Computed values

- non-crystalline Te0.4Se0.37As0.23: HSE06 (remark: a learned potential made the glass) computed gap without tail states 1.60 eV
- non-crystalline Te0.49Ge0.3As0.11Si0.1: HSE06 (remark: a learned potential made the glass) computed gap without tail states 1.48 eV